Computed values

r²SCAN+rVV10 gives C2/m NbAs2(001) on R3m MoS2(0001) a shortest nearest-neighbor distance across the interface of 2.43 angstrom and an interfacial dipole energy of -0.770 eV.
r²SCAN+rVV10 gives the tetragonal Sn(100)/β-Mn-type Mo3Al2C(100) interface a W_sep of 2.56 J m⁻², a shortest nearest-neighbor distance across the interface of 2.70 angstrom and a contact potential difference Φ(film) − Φ(substrate) of -0.183 eV.
r²SCAN+rVV10 gives the face-centered cubic Pt(100)/cubic ScSb(100) interface a W_sep of 3.33 J m⁻², a shortest nearest-neighbor distance across the interface of 2.55 angstrom and a contact potential difference Φ(film) − Φ(substrate) of 1.52 eV.
DFT (r2SCAN) predicts that Ni with W in solid solution (600 K) has a grain boundary segregation free energy of -0.230 eV, a minimum segregation energy of -0.294 eV and a solute misfit volume of 5.21 Å³.
r²SCAN+rVV10 with HSE06 band edges gives tetragonal Sr2TiO4(001) with an ε-Ni3N(0001) overlayer (remark: this method failed a lab check: a barrier's change between two metals on one substrate) a Schottky barrier to the conduction band of 0.405 eV and a Schottky barrier to the valence band of 3.13 eV.
r²SCAN+rVV10 with HSE06 band edges gives F-43m CdTe(110) on P42/mnm SnO2(100) a barrier height for holes going from the film to the substrate of 2.59 eV and a barrier height for electrons going from the substrate to the film of 1.02 eV.
r²SCAN+rVV10 with HSE06 band edges gives a vertical PtSe2/ZrNI heterostructure of monolayers a barrier height for electrons going from the bottom layer to the top layer of 0.168 eV.
a dielectric-dependent hybrid with spin–orbit coupling predicts that a LaAl0.25Sc0.75O3/BaHf0.5Ti0.5O3 heterostructure on BaHf0.5Ti0.5O3(001) has a barrier height for holes going from the first layer to the second layer of 0.0386 eV, a calculated band gap E_g of the first layer of 6.19 eV and a calculated band gap E_g of the second layer of 4.22 eV.
r²SCAN+rVV10 predicts that P63/mmc Zr(0001) on F-43m BN(110) has a shortest nearest-neighbor distance across the interface of 2.16 angstrom and an interfacial dipole energy of -0.859 eV.
r²SCAN+rVV10 predicts that the body-centered cubic Na(110)/monoclinic Nb6C5(021) interface has a W_sep of 1.36 J m⁻², a shortest nearest-neighbor distance across the interface of 2.45 angstrom and a contact potential difference Φ(film) − Φ(substrate) of -0.494 eV.
r²SCAN+rVV10 with HSE06 band edges gives P-4m2 CdZnTe2(100) [zincblende (110)] on Imma Zn2SnO4(100) [spinel (110)] a barrier height for holes going from the film to the substrate of 2.22 eV and a barrier height for electrons going from the substrate to the film of 0.932 eV.
r²SCAN+rVV10 with HSE06 band edges gives a vertical Mo0.25W0.75Te2/phosphorene heterostructure of monolayers a barrier height for electrons going from the bottom layer to the top layer of 0.144 eV.
r²SCAN+rVV10 gives the hexagonal LaGa2(10-11)/TiSi2(010) [Fddd] interface a W_sep of 2.08 J m⁻², a shortest nearest-neighbor distance across the interface of 2.39 angstrom and a contact potential difference Φ(film) − Φ(substrate) of -0.663 eV.
r²SCAN+rVV10 predicts that the cubic GaAs(110)/orthorhombic Ba3P4(010) interface has a W_sep of 0.796 J m⁻², a shortest nearest-neighbor distance across the interface of 2.40 angstrom and an interfacial dipole energy of 1.49 eV.
r²SCAN+rVV10 gives the marcasite-type NiSb2(010)/tetragonal Rb2HgO2(110) interface, coincidence cell 2 (remark: this method failed a lab check: work of separation) a W_sep of 0.467 J m⁻².
DFT (r2SCAN) gives Heusler ScCu2In (Fm-3m) a r²SCAN adhesion energy per unit area on aluminum (001) of 2.67 J m⁻² and a ratio of work of adhesion to work of cohesion for the interface with Al(001) (DFT-r2SCAN) of 1.245.